First-principles data

optB88-vdW gives TaPd [#123] a volume of 16 Å³ per atom.